ZnGaSnSb3 in #44 by PBEsol → theoretical band gap 0.00 eV
MgHf2N in R3m by r2SCAN → theoretical band gap 0.00 eV
MgGa2SiO6 in #187 by r2SCAN+D4 → theoretical band gap 1.41 eV
CsLiTeBr4Cl2 in #5 by r2SCAN → theoretical band gap 2.91 eV
C2N2S2Se in #62, at 0.5 GPa by GW (G0W0@HSE06) → theoretical band gap 4.52 eV
Sr2OsBiO6 in #148, constrained to the Ba2OsBiO6 lattice by GW (G0W0@r2SCAN) → theoretical band gap 1.62 eV
HfTeHI in #160, shear strain of +4.5% between the [1-100] and [0001] directions by HSE06+D3 → theoretical band gap 2.02 eV
CaBi2S4 in I422 by AK13 → theoretical band gap 1.21 eV
Mg2Zn2SSe3 in #113 by HSE06 → theoretical band gap 3.09 eV
corundum-type V2O3 in R-3c, +1% uniaxial strain along [11-20] by HSE06 (remark: doubtful) → theoretical band gap 0.69 eV; vs measured: unstrained V2O3 (phase not stated): band gap 0.6 eV (approximate, insulating phase below about 150 K)
SrCuGe in P63/mmc by r2SCAN → theoretical band gap 0.00 eV
cesium lead bromide (CsPbBr3) in #127 by r2SCANh → theoretical band gap 2.71 eV
Ru2P2SeS in #2, P-1-type order, 64% pairs of dissimilar atoms by HSE06 → theoretical band gap 1.14 eV
PbFe4As10O22 in #2, (001) biaxial strain, ε = +0.5% by HISS (remark: not the ground state) → theoretical band gap 3.17 eV
NaBaTiBiO6 in F-43m, +1% biaxial strain in the (001) plane, other dimensions held by DD-RSH-CAM → theoretical band gap 2.92 eV
In2AlGaS4 in #5, C2-type order, 100% pairs of dissimilar atoms by HSE06 → theoretical band gap 1.15 eV
MgCd2Hg2Te5 in #12, at 2 GPa by PBEsol → theoretical band gap 0.00 eV
L10 FeNi by HSE06 → theoretical band gap 0.00 eV
CdPbF6 in #148 by HSE06 → theoretical band gap 3.68 eV
AuCuO in P21/m, -0.5% biaxial strain in the (100) plane by r2SCAN → theoretical band gap 0.35 eV
C6H8N2O2 in #14 by r2SCAN0 → theoretical band gap 4.11 eV
ordered Ga0.8Al0.2P in #160 by HSE06 → theoretical band gap 2.26 eV
As2SSe2 in #12, at 0.5 GPa by evGW@r2SCAN → theoretical band gap 1.28 eV; vs measured: As2SSe2 (amorphous) at ambient pressure: optical gap 1.94 eV
Sn2GeTe3 in #71 by SOGGA → theoretical band gap 0.00 eV
TiRuPtAl in I-4m2 by r2SCAN+rVV10 → theoretical band gap 0.00 eV
TiSn3S6Se2 in #5, at 1 GPa by PBEsol → theoretical band gap 0.00 eV
Sr6Ca6SnSi5 in P-6 by PBE0 → theoretical band gap 1.03 eV
C2H4N2O2 in #14 by HISS+SOC → theoretical band gap 5.49 eV
Ca2MnI6 in #162, at 1 GPa by CAM-B3LYP → theoretical band gap 6.66 eV
zinc metatitanate (ZnTiO3) in #62, constrained to the CdTiO3 lattice by GW (G0W0@HSE06) → theoretical band gap 4.06 eV; vs measured: unstrained ZnTiO3 (R-3): band gap 3.1 eV
LaLuSc2Se6 in #156, uniaxially strained by -3% along [1-100] by PBEsol → theoretical band gap 0.95 eV
AgCuIn2S4 in #121, shear strain of +1.12% between the [001] and [110] directions by HSE06 → theoretical band gap 1.21 eV